Computed values

r2SCAN gives AgNiIn$_2$ (space group No. 187) a formation energy of 0.06 eV per atom. LDA gives ZnCN$_2$ (space group No. 166) a formation energy of -0.23 eV per atom. vdW-DF-cx predicts that Rb₂AgCuTe₂ (space group P6̄m2) has a formation energy of -0.56 eV per atom. WC predicts that Fe$_2$Pt$_2$NiAuCu$_2$ (space group No. 115) (1/1 superlattice) (remark: doubtful: it includes the strain energy of another functional's geometry) has a formation energy of -0.09 eV per atom.